DFT results

amorphous In-Ga-Zn-O (In:Ga:Zn = 2:2:1), O atom (bonded to 1 In and 2 Ga at 1.84 to 2.27 Å), defect-free, quenched sample 6 | r2SCAN with semicore states (remark: such values missed their lab check; a learned potential made the glass) | oxygen-17 quadrupolar coupling C_Q: 5.34 MHz
CrO2Cl2 + CH3OH → CrO(CH3O)(OH)Cl2 (addition, gas phase) | ωB97X-D3(BJ) | H···O separation in the product after cleavage of this bond: 3.32 Å | H–O Mayer bond order in the product (broken bond): 0.00 | d(Cr–O) of the new bond in the product: 1.71 Å | Mayer bond order of the new Cr-O bond in the product: 1.24 | d(H–O) of the new bond in the product: 0.97 Å | Mayer bond order of the new H-O bond in the product: 0.92
bare (0001)-oriented ruthenium surface, ordered monolayer of the thiol C2H6S (R-SH → RS* + ½ H2, R = ethyl) | BEEF-vdW on rev-vdW-DF2 geometries (remark: this kind of calculation missed its lab check) | surface coverage that minimizes the energy per molecule (out of 3.97, 4.54 and 5.29): 3.97 molecules/nm²
2-atom Ir cluster on hydroxylated monoclinic HfO2(-111), with 2.3 terminal OH and 2.3 bridging OH per nm², lowest form found, including any reaction with the surface | rev-vdW-DF2 (remark: the same calculation in r2SCAN+rVV10 missed its lab check; it reacts with the surface, and a lower structure may well be missing) | binding energy per atom relative to isolated adatoms (positive = bound): 0.66 eV | ΔE per atom relative to bulk metal: 3.33 eV | binding energy per atom relative to free atoms (positive = bound): 4.38 eV
breaking of the Si–H bond in SiHF2-H by aqueous OH⁻, 3 further explicit waters, etchant at 1 mol/L, associative path | DLPNO-CCSD(T)/CBS//B3LYP-D4 plus ωB97M-V/SMD solvation (remark: this method missed its lab check; the change with temperature is unreliable; another path, with a much lower barrier, may be taken instead) | base-10 logarithm of the per-bond Eyring rate in s⁻¹ at 80 °C and an etchant concentration of 1 mol L⁻¹: 0.2
GeSi3 [P-4m2], interstitial Zn, an ordered alloy | DD-RSH-CAM | nearest-neighbour distance d_NN of Zn (neighbour: Si), charge +2: 2.50 Å | nearest-neighbour distance d_NN of Zn (neighbour: Si), charge +1: 2.47 Å | nearest-neighbour distance d_NN of Zn (neighbour: Si), charge 0: 2.46 Å
NH2 on the (101) surface of α-cristobalite SiO2 carrying 4.9 Si–CH3 groups per nm², coverage 0.61 per nm², intact | rev-vdW-DF2//r2SCAN+rVV10 (remark: not checked against measurements) | adsorbate binding energy E_b (more negative = stronger binding): -0.23 eV
amorphous Ga-Zn-O with Ga:Zn = 5:1, Ga atom (bonded to 5 O; 2.75 Å from the defect) at interstitial H (charge -1; as a hydroxyl; nearest metals Ga at 2.5 Å, Ga at 2.6 Å, Ga at 2.6 Å, Ga at 2.7 Å and Ga at 2.8 Å) | HSE06 on r2SCAN geometries (remark: such values missed their lab check; a learned potential made the glass; metals trap two of the electrons, and in HSE06 such forms are almost never as stable as charge +1) | nuclear quadrupole coupling constant C_Q of ⁷¹Ga: -9.8 MHz
amorphous In-Ga-Zn-O (In:Ga:Zn = 1:1:4), O atom (bonded to 1 Ga and 2 Zn; 3.97 Å from the defect) at an O vacancy holding one H (charge +1; as H on metal; the missing O was bonded to 1 In and 3 Zn; nearest metals Zn at 1.7 Å, Zn at 1.9 Å, In at 2.2 Å, Zn at 2.5 Å and Ga at 3.6 Å) | r2SCAN (remark: not checked against measurements; a learned potential made the glass; without the cell's charged background, about 0.2 eV higher per unit of positive charge; with the core hole its sign may differ) | initial-state oxygen 1s core-electron binding energy minus its mean value in the film without defects: -0.41 eV | initial-state ΔBE(O 1s) vs. the same atom without the defect: 0.07 eV
gaseous W(C16H20)H2 (C16H20 has SMILES CC(C)(c1ccc[cH-]1)C(C)(C)c1ccc[cH-]1), from the crystal with space group C2/c, 4 formula units per primitive cell, hypothetical packing copied from the Mo analogue | rev-vdW-DF2 | dipole moment μ: 2.44 D | average tungsten–carbon bond length: 2.284 Å
neutral Ar atom interacting with a neutral I atom in vacuum, lowest electronic state found, head-on collision, by centre-of-mass energy | scalar-relativistic ωB97M-V (remark: not checked against measurements) | r_min at 1000 eV: 0.600 Å | r_min at 3000 eV: 0.4049 Å
cubic BAs [F-43m, cubic], S at the As position (SAs) | r2SCAN | nearest-neighbour distance d_NN of S (neighbour: B), charge 0: 1.94 Å | S off-site displacement, q = 0: 0.18 Å
fluorinated (110)-oriented rutile SnO2 with a surface fluorine concentration of 9.3 atoms nm⁻², reaction Sn* + 4 F* + 2 Sn(acac)2(g) → Sn vacancy + SnF2(acac)2(g) + 2 SnF(acac)(g) at a top Sn atom (originally bonded to 5 O and 1 F), 1.29 nm² cell | RPBE//r2SCAN+rVV10 (remark: r2SCAN+rVV10 missed its lab check on which materials etch; sensitive to the slab's thickness) | net reaction energy per atom removed: 1.29 eV
bare RuAl (110) substrate, surface Ru atom (bonded to 6 Al and 4 Ru, and to Cl and Ga of the adsorbate; 0.2 Å above the adsorbate-free surface's top heavy atom) beside reacted GaCl3 (split into ClGa (on Ru) and 2 × Cl (on Al and Ru)), coverage 1.00 per nm² | RPBE ΔSCF on r2SCAN+rVV10 geometries (remark: its lab check passed, but had no case like this; its calibration, in a metal, may not carry over; other products may be lower) | Ru 3d5/2 binding energy (referenced to the Fermi level, calibrated to one measured line): 278.82 eV
TaSi2 (0001) surface [P6422, hexagonal] | r2SCAN+rVV10//rev-vdW-DF2 (remark: not checked against measurements) | vacuum work function: 4.29 eV [measured: TaSi2 (P6222): work function = 4.71 eV (298 K)]
gas-phase ion-pair formation e⁻ + NiCpH → NiCp⁺ + H⁻ + e⁻ | ωB97M-V//ωB97X-D3(BJ) (remark: not checked against measurements) | thermodynamic threshold (T = 0 K): 8.91 eV